{"compound": "Ca2PdPtN2", "space_group": "Pmmm", "method": "SevenNet-l3i5 (machine-learned potential)", "remark": "without LO-TO splitting", "top zone-centre optical mode [1/cm]": 858}
{"compound": "CSe2", "space_group": "Cmce", "system": "at 6 GPa", "method": "PBEsol+D3(BJ)", "V/N [Å³ per atom]": 19.3}
{"compound": "zircon-type HfSiO4", "system": "+3% biaxial strain in the (001) plane", "method": "hybrid DFT (HSE06)", "calculated band gap Eg [eV]": 6.88, "experiment": "unstrained HfSiO4 (amorphous): band gap 6.0 eV"}
{"compound": "MgHfPtZn", "space_group": "F-43m", "system": "-1.5% biaxial strain in the (001) plane", "method": "TM", "V/N [Å³ per atom]": 16.4}